DFT results

formula & symmetry & theory & elastic constant C44 [GPa] & Poisson's ratio (Hill average) & longitudinal speed of sound in a polycrystal [km/s] & transverse speed of sound in a polycrystal [km/s] & elastic Debye temperature [K] \\
\hline
rhombohedral FrCs2Ag3Sb2 & R-3m & PET-MAD-S 1.6 (machine-learned potential) & 8.07 & 0.340 & 2.078 & 1.024 & 101.9 \\
tetragonal Ba7ScBi2O2 & I4/mmm & MACE-MPA-0 (machine-learned potential) & 9.60 & 0.245 & 2.582 & 1.500 & 146.8 \\